[HSE06 ΔSCF on r2SCAN geometries] amorphous oxide with a metal composition of In:Ga:Zn = 2:3:1, In atom (neighbours O at 2.01, 2.05, 2.05 and 2.14 Å; nearest metal Ga at 3.25 Å; 2.36 Å from the defect) at an O vacancy (charge +2; the missing O was bonded to 3 In; nearest metals In at 2.2 Å, In at 2.4 Å, In at 2.7 Å, Ga at 2.8 Å and Zn at 3.3 Å) (remark: not checked against measurements; a learned potential made the glass; without the cell's charged background, about 0.2 eV higher per unit of positive charge): XPS chemical shift ΔEb of the In 3d level relative to its mean in the defect-free film = 0.34 eV
[HSE06 ΔSCF on r2SCAN geometries] amorphous oxide with a metal composition of In:Ga:Zn = 3:2:1, In atom (neighbours O at 2.09, 2.12, 2.15, 2.24, 2.28 and 2.30 Å; nearest metal Ga at 3.01 Å), non-defective cell, melt-quench realization 4 (remark: not checked against measurements; a learned potential made the glass): XPS chemical shift ΔEb of the In 3d level relative to its mean in the defect-free film = -0.14 eV
[r2SCAN ΔSCF] amorphous In-Ga mixed oxide with a molar In-to-Ga ratio of 3:1, In atom (with a share of the trapped electrons; neighbours O at 2.08, 2.08 and 2.31 Å; nearest metal In at 2.66 Å; 3.72 Å from the defect) at interstitial H (charge -1; as a hydroxyl; nearest metals In at 2.5 Å, In at 2.5 Å, In at 2.8 Å, In at 3.0 Å and In at 3.3 Å) (remark: not checked against measurements; a learned potential made the glass; it may ionize in a larger cell; metals trap two of the electrons, and in HSE06 such forms are almost never as stable as charge +1; includes a lasting rearrangement of the glass; without the cell's charged background, about 0.2 eV higher per unit of positive charge): XPS chemical shift ΔEb of the In 3d level relative to its mean in the defect-free film = -0.28 eV
[r2SCAN ΔSCF] a-In₂O₃, In atom (with a share of the trapped electrons; neighbours O at 2.08, 2.08, 2.19 and 2.25 Å; nearest metal In at 2.88 Å; 1.7 Å from the defect) at an O vacancy (charge 0; the missing O was bonded to 4 In; nearest metals In at 1.7 Å, In at 2.2 Å, In at 2.3 Å, In at 2.6 Å and In at 3.8 Å) (remark: not checked against measurements; a learned potential made the glass; it may ionize in a larger cell; includes a lasting rearrangement of the glass): XPS chemical shift ΔEb of the In 3d level relative to its mean in the defect-free film = -0.49 eV
[HSE06 ΔSCF on r2SCAN geometries] amorphous In-Ga-Zn oxide (In:Ga:Zn = 3:1:1), In atom (neighbours O at 2.04, 2.16, 2.39 and 2.51 Å; H at 1.73 Å; nearest metal In at 3.19 Å; 1.73 Å from the defect) at an O vacancy holding one H (charge -1; as H on metal; the missing O was bonded to 2 In and 1 Ga; nearest metals In at 2.0 Å, Ga at 2.2 Å, In at 2.3 Å, In at 3.4 Å and Ga at 3.6 Å) (remark: not checked against measurements; a learned potential made the glass; metals trap two of the electrons, and in HSE06 such forms are almost never as stable as charge +1; without the cell's charged background, about 0.2 eV higher per unit of positive charge): XPS chemical shift ΔEb of the In 3d level relative to its mean in the defect-free film = 0.26 eV
[LAK ΔSCF on r2SCAN geometries] amorphous In-Ga mixed oxide with a molar In-to-Ga ratio of 2:1, In atom (neighbours O at 2.11, 2.15, 2.19, 2.19 and 2.26 Å; H at 1.88 Å; nearest metal Ga at 3.05 Å; 1.88 Å from the defect) at an O vacancy holding one H (charge -1; as H on metal; the missing O was bonded to 4 In; nearest metals In at 2.1 Å, In at 2.2 Å, In at 2.3 Å, In at 2.4 Å and Ga at 2.7 Å) (remark: not checked against measurements; a learned potential made the glass; it may ionize in a larger cell; metals trap two of the electrons, and in HSE06 such forms are almost never as stable as charge +1; without the cell's charged background, about 0.2 eV higher per unit of positive charge): XPS chemical shift ΔEb of the In 3d level relative to its mean in the defect-free film = -0.33 eV
[HSE06 ΔSCF on r2SCAN geometries] amorphous In-Zn mixed oxide with a molar In-to-Zn ratio of 5:1, In atom (with a share of the trapped electrons; neighbours O at 2.19, 2.25, 2.26 and 2.29 Å; nearest metal In at 2.95 Å; 4.56 Å from the defect) at an O vacancy holding one H (charge -1; as H on metal; the missing O was bonded to 3 In; nearest metals In at 1.8 Å, In at 2.1 Å, In at 2.4 Å, In at 3.4 Å and In at 3.6 Å) (remark: not checked against measurements; a learned potential made the glass; it may ionize in a larger cell; metals trap two of the electrons, and in HSE06 such forms are almost never as stable as charge +1; without the cell's charged background, about 0.2 eV higher per unit of positive charge): XPS chemical shift ΔEb of the In 3d level relative to its mean in the defect-free film = -0.55 eV
[r2SCAN ΔSCF] amorphous In-Ga-Zn oxide (In:Ga:Zn = 10:1:1), In atom (with a share of the trapped electrons; neighbours O at 2.17, 2.21, 2.34, 2.51 and 2.58 Å; nearest metal In at 3.06 Å; 2.91 Å from the defect) at interstitial H (charge -1; as a hydroxyl; nearest metals In at 2.3 Å, Zn at 2.4 Å, In at 2.5 Å, In at 2.7 Å and In at 2.9 Å) (remark: not checked against measurements; a learned potential made the glass; it may ionize in a larger cell; metals trap two of the electrons, and in HSE06 such forms are almost never as stable as charge +1; includes a lasting rearrangement of the glass; without the cell's charged background, about 0.2 eV higher per unit of positive charge): XPS chemical shift ΔEb of the In 3d level relative to its mean in the defect-free film = -0.62 eV
[r2SCAN ΔSCF] amorphous InGaZnO4, In atom (neighbours O at 2.09, 2.15, 2.18, 2.20, 2.23 and 2.30 Å; nearest metal Ga at 3.01 Å; 2.77 Å from the defect) at interstitial H (charge +1; as a hydroxyl; nearest metals Ga at 2.5 Å, Ga at 2.5 Å, In at 2.8 Å, In at 2.8 Å and Ga at 3.2 Å) (remark: not checked against measurements; a learned potential made the glass; includes a lasting rearrangement of the glass; without the cell's charged background, about 0.2 eV higher per unit of positive charge): XPS chemical shift ΔEb of the In 3d level relative to its mean in the defect-free film = -0.16 eV
[r2SCAN ΔSCF] amorphous In-Zn oxide (In:Zn = 2:1), In atom (with a share of the trapped electrons; neighbours O at 2.14, 2.19, 2.24 and 2.38 Å; nearest metal Zn at 2.84 Å; 1.81 Å from the defect) at an O vacancy holding one H (charge -1; as H on metal; the missing O was bonded to 2 In and 2 Zn; nearest metals Zn at 1.8 Å, In at 1.8 Å, Zn at 2.3 Å, In at 2.3 Å and Zn at 3.3 Å) (remark: not checked against measurements; a learned potential made the glass; the structure isn't a minimum in HSE06; it may ionize in a larger cell; metals trap two of the electrons, and in HSE06 such forms are almost never as stable as charge +1; without the cell's charged background, about 0.2 eV higher per unit of positive charge): XPS chemical shift ΔEb of the In 3d level relative to its mean in the defect-free film = -0.53 eV
[LAK ΔSCF on r2SCAN geometries] amorphous In-Zn mixed oxide with a molar In-to-Zn ratio of 1:3, In atom (with a share of the trapped electrons; neighbours O at 2.12, 2.18, 2.28 and 2.30 Å; nearest metal Zn at 2.86 Å; 1.71 Å from the defect) at an O vacancy with one H 2.4 Å away (charge -1; as H on metal; the missing O was bonded to 1 In and 3 Zn; the metals nearest to the vacant site are In at 1.7 Å, Zn at 1.8 Å, Zn at 2.0 Å, Zn at 2.3 Å and In at 3.3 Å) (remark: not checked against measurements; a learned potential made the glass; it may ionize in a larger cell; metals trap two of the electrons, and in HSE06 such forms are almost never as stable as charge +1; without the cell's charged background, about 0.2 eV higher per unit of positive charge): XPS chemical shift ΔEb of the In 3d level relative to its mean in the defect-free film = -0.91 eV
[r2SCAN ΔSCF] amorphous In-Ga-Zn oxide (In:Ga:Zn = 2:1:3), In atom (neighbours O at 2.08, 2.19, 2.20, 2.28, 2.29 and 2.48 Å; nearest metal Zn at 3.05 Å), defect-free, quenched sample 6 (remark: not checked against measurements; a learned potential made the glass): XPS chemical shift ΔEb of the In 3d level relative to its mean in the defect-free film = 0.26 eV